- CaSmCuO3Cl (P4/nmm, tetragonal), 300 K: r2SCAN size of cubic forces relative to harmonic forces in per cent for classical thermal motion 17, percent of heat-carrying phonon scattering due to four-phonon processes 10, wave-like tunneling share of κL in percent 12